{"compound": "TiSiC2", "space_group": "P3m1", "method": "MACE-MPA-0+D3(BJ) (machine-learned potential)", "lowest zone-center optical phonon frequency (negative if imaginary) [cm⁻¹]": 90.37}
{"compound": "Ni3Al4", "space_group": "C2/m", "system": "+1% uniaxial deformation along [010]", "method": "MEAM (force field)", "remark": "doubtful: it relaxed to a cell whose proportions differ from the given one's by over 8%", "strain energy [meV atom⁻¹]": 0.528, "applied uniaxial stress (σ > 0 for tension) [GPa]": 1.216}
{"compound": "Fe3PdNi2", "space_group": "C2/m", "method": "DFT (PBEsol)", "a-axis length [angstrom]": 10.72, "b [angstrom]": 2.586, "c [angstrom]": 5.201, "calculated density [g cm⁻³]": 9.299, "avg. NN distance r_NN [angstrom]": 2.460, "angle β between the conventional lattice vectors a and c [degrees]": 104.2}
{"compound": "Hf4ZrC2N3", "space_group": "Imm2", "system": "biaxial ε_∥ = +1%, (001) plane", "method": "DFT (PBEsol)", "calculated energy gap [eV]": 0.00}
{"compound": "RuNiAl2", "space_group": "P4/mmm", "system": "biaxial ε_∥ = +1.6%, (001) plane", "method": "MACE-MPA-0 (machine-learned potential)", "remark": "without LO-TO splitting", "top zone-centre optical mode [cm⁻¹]": 373}
{"compound": "Zn5STe4", "space_group": "I4/mmm", "method": "DFT (PBE)", "remark": "doubtful", "volume per atom [Å3/atom]": 24.3}
{"compound": "InGaAlP3", "space_group": "Cm", "method": "PBE0@PBE", "calculated energy gap [eV]": 2.90}
{"compound": "Ba2SrTi3O9", "space_group": "P-3m1", "system": "-3% uniaxial strain along [11-20]", "method": "rigid-ion Morse (force field)", "volume per atom [Å3/atom]": 12.4}
{"compound": "GeSe", "system": "sheet", "method": "DFT (PBE)", "CBM depth below vacuum [eV]": 3.39}
{"compound": "AlB3N4", "space_group": "P-6m2", "system": "at 0.5 GPa", "method": "GW (G0W0@PBE)", "calculated energy gap [eV]": 4.07}
{"compound": "Al2NP", "space_group": "P3m1", "system": "biaxial ε_∥ = +1%, (11-20) plane", "method": "DFT (PBE)", "a-axis length [angstrom]": 3.506, "c [angstrom]": 5.850, "calculated density [g cm⁻³]": 2.662, "avg. NN distance r_NN [angstrom]": 2.041, "smallest first-neighbour distance of aluminum [angstrom]": 1.917, "longest Al–neighbour distance in the first coordination sphere [angstrom]": 2.098}
{"compound": "GaAl2P3", "space_group": "I-4m2", "system": "same cell size and shape as GaAl2As3", "method": "PET-MAD-S 1.6 (machine-learned potential)", "C44 [GPa]": 53.08, "Hill-averaged Poisson ratio": 0.169, "v_L (polycrystal) [km/s]": 6.443, "v_t (polycrystal) [km/s]": 4.067, "elastic-constant Debye temperature T_D [K]": 469.3}
{"compound": "SnHf2O6", "space_group": "C2", "method": "DFT (LDA)", "remark": "doubtful: it includes the strain energy of another functional's geometry", "E_form [eV atom⁻¹]": -2.84}
{"compound": "CuAu-ordered InGaSb2", "space_group": "P-4m2", "method": "SevenNet-l3i5 (machine-learned potential)", "v_t (polycrystal) [km/s]": 1.663, "elastic-constant Debye temperature T_D [K]": 172.3}
{"compound": "LaLuO3", "space_group": "R-3c", "method": "MS2", "orientationally averaged effective hole mass (harmonic average) [m_0]": 0.968}
{"compound": "RuCo3GeSi3", "space_group": "R3", "system": "biaxial ε_∥ = -0.75%, (0001) plane", "method": "DFT (PBEsol)", "net magnetic moment μ [μB per atom]": 0.11}